r2SCAN gives BaMgH4 (Cmcm) a density of 3.40 g cm⁻³, an energy above the convex hull of competing phases of 5 meV/atom and a cohesive energy per atom of 2.69 eV/atom.